First-principles data

[HSE06] Al3PAs2 in I-4m2, +2% biaxial strain in the (001) plane: calculated band gap Eg = 2.0 eV
[r2SCAN+D4] LiAu2BiCl6 in R-3: calculated band gap Eg = 2.6 eV
[r²SCAN] monoclinic intermetallic TaNb4W in C2/m: calculated band gap Eg = 0.0 eV
[HSE03] rhombohedral ordered PbS0.25Se0.25Te0.5 in R3m: calculated band gap Eg = 0.8 eV
[N12-SX] β1-Cu3Al in Fm-3m: calculated band gap Eg = 0.0 eV
[PBE0] 3R-copper aluminum dioxide, (10-10) plane strained biaxially by +1.5%, remaining dimensions unchanged: calculated band gap Eg = 4.0 eV
[HSE06] tetragonal B3As2Sb in P-4m2, lattice fixed to that of B3P2Sb: calculated band gap Eg = 1.1 eV
[ωB97X] MgAgAs-type TiPtGe, P = 3 GPa: calculated band gap Eg = 5.7 eV
[mBJ] orthorhombic hafnium tin oxide HfSnO4 in Cmmm: calculated band gap Eg = 4.0 eV
[r2SCAN+D3(BJ)] TiSiC2 in R3m: calculated band gap Eg = 1.3 eV
[r2SCAN+rVV10] rhombohedral scandium gallium nitride Sc4Ga3N7 in R3m, lattice fixed to that of Sc4In3N7: calculated band gap Eg = 1.1 eV
[HSE06+D3] triclinic IBrCl2 in P-1, P = 4 GPa: calculated band gap Eg = 2.3 eV
[LDA] MnCoNiTl in F-43m: calculated band gap Eg = 0.0 eV
[r²SCAN] BaCaNi in P21/m, -2% uniaxial strain along [100]: calculated band gap Eg = 0.0 eV
[MS1] tetragonal cesium barium chloride CsBaCl3 in P4/mbm: calculated band gap Eg = 5.7 eV
[HSE06] orthorhombic intermetallic AgNi2Au2Sn in Imm2: calculated band gap Eg = 0.0 eV
[LDA (VWN)] cubic intermetallic CaMgTl2 in Fm-3m: calculated band gap Eg = 0.0 eV
[PBEsol] full-Heusler Sr2AuBi, lattice fixed to that of Sr2AuSb: calculated band gap Eg = 0.3 eV
[r²SCAN] rhombohedral calcium lanthanum niobium oxide Ca2LaNbO6 in R3, (0001) plane strained biaxially by +2%, remaining dimensions unchanged: calculated band gap Eg = 4.2 eV
[r²SCAN] Sc2Ru3Ir in R-3m: calculated band gap Eg = 0.0 eV
[HSE06] tetragonal ScZnAsO in P4/nmm: calculated band gap Eg = 1.1 eV
[PBEsol+D3(BJ)] trigonal Na6OTe2 in P-3m1: calculated band gap Eg = 1.4 eV
[HSE06] tetragonal B2NAs in P-4m2: calculated band gap Eg = 0.7 eV
[HISS+SOC] tetragonal magnesium germanium diphosphide (MgGeP2) in P-4m2: calculated band gap Eg = 1.3 eV; vs experiment: MgGeP2 (sphalerite, F-43m): band gap 2.0 eV
[optB86b-vdW] tetragonal intermetallic HfZrZnAg in P4mm: calculated band gap Eg = 0.0 eV
[PBEsol+SOC] CaAu2InS4 in I-42m: calculated band gap Eg = 0.0 eV
[HSE06] rhombohedral intermetallic Pd3Cu2 in R-3m, P = 8 GPa: calculated band gap Eg = 0.0 eV
[r²SCAN] trigonal hafnium titanium oxide Hf2Ti2O in P-3m1, lattice fixed to that of Hf2Zr2O: calculated band gap Eg = 0.0 eV
[HSE06] rhombohedral BeMg4S4Te in R3m: calculated band gap Eg = 1.9 eV
[BLYP] orthorhombic titanium silver boride TiAgB in Cmcm, +1.2% (100) biaxial strain: calculated band gap Eg = 0.0 eV
[GW (G₀W₀@HSE06)] MgBe2ZnS4 in P-42m, +1% biaxial strain in the (001) plane: calculated band gap Eg = 5.0 eV
[HSE06] cubic ordered Mg0.25Hg0.75Te in P-43m: calculated band gap Eg = 0.7 eV